When Ba2NiF6 [P-3m1] is calculated with r2SCAN+rVV10, the average volume per atom is 14 Å^3/atom.

When hexagonal HfWN2 [P-6] is calculated with HSE03, the theoretical bandgap energy is 0.0 eV.

When the neutral Y vacancy in orthorhombic YNi4Al [Cmmm] (cell size N_atoms = 36) is calculated with r²SCAN, the near-Fermi-level density of states (DOS, window half-width ≈ 0.4 eV) is 0.731 states/eV per atom.

When tetragonal CoMg2In2 [P4/mmm] is calculated with HSE, the near-Fermi-level density of states (DOS, window half-width ≈ 0.4 eV) is 0.369 states/eV per atom and the highest phonon frequency at q = 0 for the cell used in the calculation is 386.0 cm⁻¹.